Formula & Symmetry & System & Functional & Result & experimental value \\
\hline
MgZn3Te4 & P-43m & -1.5% biaxial strain in the (110) plane & r2SCAN & D$_{calc}$ 5.175 g cm⁻³; ⟨d$_{NN}$⟩ 2.651 angstrom; shortest bond length from Mg to its first coordination sphere 2.740 angstrom; longest Mg–X distance (X = first-shell neighbor) 2.751 angstrom; lattice strain perpendicular to the (110) planes 1.202 % & - \\
Nb$_2$VZn & P4/mmm, no. 123 & - & r2SCAN & D$_{calc}$ 7.919 g cm⁻³; ⟨d$_{NN}$⟩ 2.731 angstrom; cell length a 3.246 angstrom; lattice parameter c 6.012 angstrom; mean V-site bond distance (CN = 14) 2.910 angstrom & - \\
Zn$_2$HfSnO$_6$ & P2$_1$/c, no. 14 & - & r2SCAN & D$_{calc}$ 7.810 g cm⁻³; ⟨d$_{NN}$⟩ 2.018 angstrom; cell length a 5.306 angstrom; cell parameter along the b axis 5.364 angstrom; lattice parameter c 9.442 angstrom; angle β between the conventional lattice vectors a and c 124.0 deg & - \\
MgZnS$_2$ & I$\bar{4}$2d, no. 122 & - & r2SCAN & D$_{calc}$ 3.026 g cm⁻³; ⟨d$_{NN}$⟩ 2.370 angstrom; cell length a 5.538 angstrom; lattice parameter c 11.01 angstrom; Mg–neighbour distance averaged over the 4 closest atoms 2.443 angstrom & - \\
chalcopyrite CdSiP$_2$ & - & - & r2SCAN & D$_{calc}$ 3.956 g cm⁻³; ⟨d$_{NN}$⟩ 2.334 angstrom; cell length a 5.694 angstrom; lattice parameter c 10.48 angstrom; mean Si-site bond distance (CN = 4) 2.256 angstrom & density 3.97 g/cm³ (chalcopyrite, pycnometric), a = 5.678, c = 10.431 Å (chalcopyrite, 298 K) \\
SnGe & P$\bar{6}$m2, no. 187 & - & r2SCAN & D$_{calc}$ 5.466 g cm⁻³; ⟨d$_{NN}$⟩ 2.628 angstrom; cell length a 4.324 angstrom; lattice parameter c 14.36 angstrom; mean Sn-site bond distance (CN = 4) 2.742 angstrom & - \\
Ga$_2$BP$_3$ & I$\bar{4}$m2, no. 119 & - & PBEsol & D$_{calc}$ 3.967 g cm⁻³; ⟨d$_{NN}$⟩ 2.190 angstrom; cell length a 3.592 angstrom; lattice parameter c 15.78 angstrom; mean Ga-site bond distance (CN = 4) 2.304 angstrom & - \\
Sr$_2$STe & P4/mmm, no. 123 & - & HSE06 & D$_{calc}$ 4.229 g cm⁻³; ⟨d$_{NN}$⟩ 3.203 angstrom; cell length a 4.530 angstrom; lattice parameter c 6.409 angstrom; mean Sr-site bond distance (CN = 6) 3.203 angstrom & - \\
YAu$_2$ & I4/mmm, no. 139 & - & r2SCAN & D$_{calc}$ 12.81 g cm⁻³; ⟨d$_{NN}$⟩ 2.992 angstrom; cell length a 3.727 angstrom; lattice parameter c 9.015 angstrom; mean Y-site bond distance (CN = 10) 3.025 angstrom & a = 3.691, c = 8.959 Å (MoSi2 type) \\
CdCu$_6$In & P$\bar{6}$m2, no. 187 & - & r2SCAN & D$_{calc}$ 9.245 g cm⁻³; ⟨d$_{NN}$⟩ 2.582 angstrom; cell length a 5.392 angstrom; lattice parameter c 4.341 angstrom; mean Cd-site bond distance (CN = 12) 2.710 angstrom & - \\
Mo$_3$Rh & Pm$\bar{3}$n, no. 223 & - & r2SCAN & D$_{calc}$ 10.66 g cm⁻³; ⟨d$_{NN}$⟩ 2.551 angstrom; cell length a 4.955 angstrom; mean Mo-site bond distance (CN = 14) 2.879 angstrom & - \\
Cd$_5$ZnTeS$_3$Se$_2$ & Cm, no. 8 & - & HSE06 & D$_{calc}$ 5.157 g cm⁻³; ⟨d$_{NN}$⟩ 2.534 angstrom; cell length a 22.15 angstrom; cell parameter along the b axis 4.233 angstrom; lattice parameter c 6.930 angstrom; angle β between the conventional lattice vectors a and c 90.06 deg & - \\